Computed values

Formula  Space group  Case  Functional  Remark  Result
Ge dangling-bond defect (three Si nearest neighbors) near the interface of SiO2 with (001)-oriented relaxed Si0.75Ge0.25  -  0.5 Å into the Si0.75Ge0.25 from interface 2, total charge 0, reaction: Ge• + H2 → Ge-H + H  r²SCAN+rVV10  one path at one site in one model; the end was held apart, and is no minimum; the same calculation in HSE06 missed its lab check  FS energy referenced to the separated reactants, neutral dangling bond and gas-phase H2 1.31 eV
hydroxylated monoclinic ZrO2(-111), with 4.5 bridging OH per nm²  -  N atom (in C9H17N2Zr; bonded to 2 C and Zr, and to Zr of the surface; one of 2 alike) of the adsorbed product of the step O-H* + ZrCp(NMe2)3 → O-Zr(C5H5)(NMe2)2* + HNMe2, coverage 0.75 per nm²  PBEsol ΔSCF on r²SCAN+rVV10 geometries  its lab check passed, but had no case like this; the product may have lower forms  EB(N 1s) (adsorbate-free surface E_vac = 0, calibrated to one experimental line) 402.80 eV
[ZrF(H2O)7]³⁺ dissolved in water  -  dodecahedral, singlet  B3LYP-D4/C-PCM with no outer waters  -  O–H bond length for the most positively charged H 0.972 Å; ZPVE 468.1 kJ/mol; Zr coordination number 8
polar orthorhombic (Pca21) Hf0.5Zr0.5O2  -  clamped to the polar phase's (111) plane at +2% biaxial strain, in its own lowest orientation, one quasi-random Hf16Zr16O64 cell  HSE06 on r²SCAN+rVV10 geometries  not checked against measurements  HOMO offset relative to the polar Pca2_1 film, with levels aligned at the anions 0.00 eV; conduction band minimum relative to that of the polar Pca21 film (aligned at the anions) 0.00 eV
amorphous SiO2 with 4.1 OH/nm²  -  octylphosphonic acid adsorbed, 2.90 nm² cell  rev-vdW-DF2//r²SCAN+rVV10  not checked against measurements; one patch of a glass that a learned potential made; the slab has a lower form  molecular adsorption energy (negative if bound) -1.69 eV
amorphous In-Ga-Zn-O (In:Ga:Zn = 1:1:2)  -  O atom (bonded to 1 In, 1 Ga and 2 Zn at 1.84 to 2.32 Å), defect-free, quenched sample 6  LAK on r²SCAN geometries  such values missed their lab check; a learned potential made the glass  ¹⁷O quadrupole coupling constant (C_Q) 1.83 MHz
the reaction CH3C(CH)CH2* + O* → CH2C(CH)CH2* + OH* on Ru(10-15)  -  -  harmonic transition-state theory on rev-vdW-DF2  this method missed its lab check on barriers  log10 of the site-normalized forward rate constant in s⁻¹ at unit coverages, 200 °C -1.8; log10 of the site-normalized forward rate constant in s⁻¹ at unit coverages, 300 °C 0.6; log10 of the site-normalized forward rate constant in s⁻¹ at unit coverages, 400 °C 2.4; log10 of the reverse rate coefficient in s⁻¹ per surface site at 300 °C, for unit coverages of the reacting species -1.7
RhSi  Pnma  free-standing 1.06 nm diameter [010] nanowire, 20 atoms per repeat, as Rh10Si10  r2SCAN  -  broken-bond fraction of the ideal bulk-truncated structure (bulk bonds ≤ 2.89 Å) 24 %; proportion of under-coordinated atoms in the unrelaxed, as-cut geometry 65 %
h-BN  -  H interstitial defect, at the measured lattice, charge +1, C3v symmetry, local vibrational mode: the only one, mainly a stretch of N-H  r2SCAN  -  1D anharmonic fundamental frequency along this mode 2989 1/cm; anharmonic first-overtone frequency 5783 1/cm; anharmonic v = 0 → 1 transition wavenumber on deuteration (H → D) 2215 1/cm; anharmonic H/D frequency ratio 1.350; percentage change in wavenumber from harmonic to anharmonic -5.8 %
CdTe  F-43m  (111) ISF, under 3% tensile strain along the plane's normal, counting the work against that constant stress  PBEsol on r²SCAN geometries  -  potential energy offset for electrons across the fault, cation-face side minus anion-face side 0.003 eV
gas-phase ligand exchange MoH2Cp2 + SiH2I2 → MoHCp2I + SiH3I  -  -  PBE0-D3(BJ)//ωB97X-D3(BJ)  not checked against measurements  enthalpy of reaction at 298 K -9.5 kJ/mol
single Ru adatom on Cu(100) with Ge in a quarter of its top layer  -  -  r²SCAN+rVV10  not checked against measurements; the adatom is metastable, as it's lower once it enters or rearranges the surface; functionals disagree on its spin; the added element's arrangement is assumed  Ed (hopping, easiest direction) 0.972 eV; surface exchange barrier 0.269 eV
N_O in amorphous In-Ga-Zn-O (In:Ga:Zn = 2:1:3)  -  at an O site originally bonded to Zn at 1.88 Å, Zn at 1.92 Å, In at 2.04 Å  HSE06  a learned potential made the glass; not checked against measurements, and a related check on crystals missed; a single hole may be bound too weakly; one site in one model  (0/−) charge transition level below the CBM 0.15 eV; (0/−) charge transition level above the VBM 2.11 eV
wurtzite BeO  P63mc  Zn on Be's site, neutral  r2SCAN  -  Zn displacement from the ideal lattice site 0.00 Å
baddeleyite-type HfO2  -  Ti-on-Hf substitution  r2SCAN  the spin is unsure  no. of unpaired electrons for defect charge 0 0.0; no. of unpaired electrons for defect charge -1 1; no. of unpaired electrons for defect charge -2 2; Ti local moment for q = -1 (PAW sphere) 0.88 μ_B; Ti local moment for q = -2 (PAW sphere) 1.48 μ_B
Si3Ge (P-4m2) with Sb on 4.17% of the Si sites (1.5×10²¹ cm⁻³)  -  ordered alloy, periodic array of neutral dopants, site beside 2 Si and 2 Ge, at the undoped r2SCAN lattice, site symmetry mm2, no spin-orbit coupling  LAK on r²SCAN geometries  the same calculation in HSE06 missed its lab check; another form is close in energy, and other methods may prefer it  computed bandgap shift of the undoped host with the same number of added electrons and a uniform compensating background 0.001 eV
interstitial N at the Si-terminated NiSi2(111)/Ta-terminated WC-type TaN(0001) coincidence interface  -  one solute atom per 0.88 nm², matched at 7:12 surface cells, rotated by 10.9°, TaN strained by -1% and -1%  r2SCAN  not checked against measurements; an idealized interface, with no sites tried inside the TaN  segregation energy of the most favorable segregation site, with respect to an interstitial site in bulk NiSi2 (negative for binding) -2.32 eV
ferroelectric LiTaO3  -  Si-on-Li substitution  r2SCAN  -  QTAIM charge of the Si atom with the defect in the +3 charge state 3.31 e
amorphous-phase ZrF4  -  reaction ZrCl3* + F* + HCl(g) → ZrCl4* + HF(g) at a top Zr atom (originally bonded to 6 F), 1.39 nm² cell  ωB97M-V//r²SCAN+rVV10  not checked against measurements; a state may be metastable; one site of one small amorphous model  ΔE of ligand uptake 0.69 eV
neutral Mg atom interacting with a neutral P atom in vacuum  -  lowest electronic state found, spin-unrestricted  scalar-relativistic r²SCAN  -  2M_S at R = 0.125 Å 3; 2M_S at R = 0.15 Å 3; 2M_S at R = 0.2 Å 1; 2M_S at R = 0.25 Å 1; 2M_S at R = 0.3 Å 1; 2M_S at R = 0.45 Å 1
gaseous GaBr2  -  name: gallium dibromide  ωB97X-D3(BJ)  -  center-to-ligand Ga-Br separation 2.298 Å; ∠Br–Ga–Br 119 °
the reaction Si2H6* → SiH3SiH2* + H* on Ni/Si-terminated NiSi(111)  -  -  optB88-vdW//rev-vdW-DF2  not checked against measurements  reaction energy with each species adsorbed separately -1.45 eV
neutral Cd atom interacting with a neutral Tl atom in vacuum  -  lowest electronic state found, relative to the separate atoms  scalar-relativistic PBE0  not checked against measurements  interaction potential at an internuclear distance of 0.4 Å 8529.1 eV; interaction potential at an internuclear distance of 0.45 Å 5959.4 eV; interaction potential at an internuclear distance of 0.5 Å 4308.7 eV; interaction potential at an internuclear distance of 0.6 Å 2416.7 eV; interaction potential at an internuclear distance of 0.7 Å 1400.4 eV; interaction potential at an internuclear distance of 0.8 Å 834.0 eV
amorphous InGaZnO4 with 6.9 OH groups/nm²  -  surface O atom (bonded to H and Ga, and to Zr of the adsorbate; 0.7 Å below the adsorbate-free surface's top heavy atom) beside intact adsorbed ZrCl4, coverage 0.86 per nm²  r²SCAN+rVV10  one small patch, and a learned potential made the glass; the surface is metastable, as it has a lower form; a bond of the surface opens  bond length d(O-H) 0.97 Å; bond length d(O-Ga) 1.85 Å; O–Zr bond length to the adsorbate 2.22 Å